Compound & Symmetry & Functional & ΔE$_f$ [eV atom⁻¹] \\
\hline
RhPdInSn & F-43m & r2SCAN & -0.4 \\
BiAuS$_2$ & #1 & r2SCAN+rVV10 & -0.2 \\